Simulation summary

3C-SiC, lithium incorporated on the silicon sublattice, charge q = 0, 2S = 3, n_def = 1×10²⁰ cm⁻³
functional: PBEsol (partly with r²SCAN force constants) + T-matrix and Boltzmann transport
remark: the same calculation in r2SCAN missed its lab check; leaves out scattering by the defect's spin or reorientation; the change in the bonds probably reaches beyond the atoms calculated; from a small supercell, whose images affect the defect strongly
average inverse relaxation time for phonon-defect scattering at 2 THz: 0.56 ns⁻¹
average inverse relaxation time for phonon-defect scattering at 3 THz: 3.1 ns⁻¹
average inverse relaxation time for phonon-defect scattering at 4 THz: 11 ns⁻¹
average inverse relaxation time for phonon-defect scattering at 6 THz: 130 ns⁻¹
average inverse relaxation time for phonon-defect scattering at 8 THz: 160 ns⁻¹
average inverse relaxation time for phonon-defect scattering at 12 THz: 100 ns⁻¹